reaction Ru(C2H5)Cp(CO)2* → Ru(C2H5)Cp(CO)* + CO* on Ru(0001) precovered with 5.0 O per nm², 1.59 nm² surface supercell by harmonic transition-state theory on RPBE//rev-vdW-DF2 (remark: may be too fast, as any rise to the separated fragments isn't counted) -> log10 of the reactive sticking probability at 300 °C, assuming no blocking by the layer -9.7
dissociation step RhCl(CO)2(ad) → RhCl(CO)(ad) + CO(ad) on Rh(211) precovered with 7.5 × 10¹⁴ CO/cm², 1.07 nm² surface supercell by harmonic transition-state theory on optB88-vdW//rev-vdW-DF2 (remark: the same calculation in rev-vdW-DF2 missed its lab check on clean surfaces' barriers; the saddle has no imaginary mode on a rigid slab; any barrier to entering the layer is left out; the saddle is mainly another motion than the bond's breaking; may be too fast, as any rise to the separated fragments isn't counted) -> log10 of the reactive sticking probability at 300 °C, assuming no blocking by the layer 0.0